Compound, Symmetry, System, Theory, Remark, Result
TlY2RbSe4, "P-6m2, No. 187", -, WC, -, calculated smallest direct gap 2.553 eV
Mn4PAs3, "Pm, No. 6", +1.2% axial strain in the [001] direction, PBEsol+DMFT, -, largest lasting moment of a d shell in the paramagnet 1.470 μB; largest instantaneous moment of a d shell 2.338 μB; mass enhancement of the quasiparticles 2.971
Hf2OBr5, "I4/mmm, No. 139", -, hybrid DFT (HSE06), -, calculated band gap 0.00 eV
MnIrO4, P2/m, +1% biaxial strain in the (100) plane, hybrid DFT (HSE06), doubtful, largest spin moment on one atom 3.251 μB
C6H18B3Cl6N3Ge3, R3c, on the lattice of C6H18B3Cl6N3Si3, rVV10, -, shear modulus (Hill average) 7.20 GPa; Young's modulus (Hill average) 18.82 GPa; elastic constant C11 29.92 GPa; elastic constant C12 12.58 GPa; elastic constant C13 9.99 GPa
InSr, "Pm-3m, No. 221", -, MS1, -, volume 34.0 Å³ per atom
Sn4Cu3Au, "P-3m1, No. 164", -1% axial strain in the [11-20] direction, DFT-PBEsol, -, "density of states within about 0.2 eV of the Fermi level 0.324 states/eV per atom; energy relative to the unstrained cell 0.332 meV/atom; uniaxial stress, positive in tension -0.624 GPa"
orthorhombic tridymite (SiO2), "C2221, No. 20", +1.8% [001]/[100] shear strain, hybrid DFT (HSE06), -, mean distance to the nearest neighbour 1.605 Å; shortest distance from O to its first shell of neighbours 1.601 Å; longest distance from O to its first shell of neighbours 1.610 Å
PbSn3Pd8, "Pm, No. 6", -3% axial strain in the [100] direction, DFT-PBEsol, -, "density of states within about 0.4 eV of the Fermi level 0.370 states/eV per atom; energy relative to the unstrained cell 5.530 meV/atom; uniaxial stress, positive in tension -3.761 GPa"
MgSn5Te6, C2/m, -, hybrid DFT (HSE06), -, volume 31.2 Å³ per atom
HfOBr2, R3m, at 0.5 GPa, DFT (LDA), -, calculated smallest direct gap 2.279 eV
C16H8F6O6S2, P-1, at 1 GPa, N12, doubtful, mean electron mass 2.95 electron masses